* AgH2Li (space group R-3m): PBE+D3 lowest optical phonon at the zone centre (negative if imaginary) 172.1 cm⁻¹
* rock-salt SrS (space group Fm-3m), +2% uniaxial strain along [001]: PBEsol+D3(BJ) lowest optical phonon at the zone centre (negative if imaginary) 169.1 cm⁻¹
* AsIn4N3 (space group P-43m): MACE-MPA-0 (machine-learned potential) lowest optical phonon at the zone centre (negative if imaginary) 81.47 cm⁻¹
* BiGa2N3 (space group P3m1), on the lattice of InGa2N3: PBE lowest optical phonon at the zone centre (negative if imaginary) -31.76 cm⁻¹
* Al4PAs3 (space group Cm), -1.5% biaxial strain in the (001) plane: PBEsol lowest optical phonon at the zone centre (negative if imaginary) 66.63 cm⁻¹, mean electronic relative permittivity 9.212, long-wavelength refractive index (mean over directions) 3.035
* 2H-SnS2 (space group P-3m1), at 1.5 GPa: PBE+D3(BJ) lowest optical phonon at the zone centre (negative if imaginary) 204.8 cm⁻¹, mean electronic relative permittivity 8.803; vs expt.: SnS2 (P-3m1) at ambient pressure: electronic permittivity = 7.6 (in the basal plane, infrared reflectivity)
* perovskite CdCsF3: PBEsol lowest optical phonon at the zone centre (negative if imaginary) 78.69 cm⁻¹
* SnSi3 (space group P-4m2): GFN1-xTB (tight binding) lowest optical phonon at the zone centre (negative if imaginary) 74.04 cm⁻¹
* Zr4InAlN2 (space group P-6m2): PET-OMAD-S (machine-learned potential) lowest optical phonon at the zone centre (negative if imaginary) 66.81 cm⁻¹
* ordered Zn0.5Hg0.5S (space group P3m1), on the lattice of CdHgS2: PBE lowest optical phonon at the zone centre (negative if imaginary) 41.94 cm⁻¹
* AlAs3Ga2 (space group P3m1), +1% uniaxial strain along [11-20]: PBEsol lowest optical phonon at the zone centre (negative if imaginary) 53.47 cm⁻¹
* CuO5Zn4 (space group I-4m2): SevenNet-0 (machine-learned potential) lowest optical phonon at the zone centre (negative if imaginary) 71.82 cm⁻¹
* AsSe4Ta (space group Cmmm): MACE-MPA-0 (machine-learned potential) lowest optical phonon at the zone centre (negative if imaginary) -74.01 cm⁻¹
* InN3Sc2 (space group P-3m1), +1% biaxial strain in the (0001) plane: LDA lowest optical phonon at the zone centre (negative if imaginary) 120.7 cm⁻¹, mean electronic relative permittivity 9.544
* CaN2Zn2 (space group P-3m1): PBEsol lowest optical phonon at the zone centre (negative if imaginary) 152.8 cm⁻¹
* ordered Hg0.5Zn0.5Te (space group P3m1), +0.5% uniaxial strain along [0001]: Stillinger-Weber (force field) lowest optical phonon at the zone centre (negative if imaginary) 45.52 cm⁻¹